HSE06 run on baddeleyite-type HfO2, Nb-Mg pair (Nb_Hf–Mg_Hf), in its lowest form at each charge (remark: the pair may not be bound; the supercell may bias an open shell's anisotropy; not checked against measurements) finished: slope of the formation energy with tensile biaxial strain in the (001) plane (charge -3, Fermi level at the valence band top) = -131 meV/%, slope of the formation energy with tensile strain under uniaxial stress along [100] (charge -3, Fermi level at the valence band top) = -138 meV/%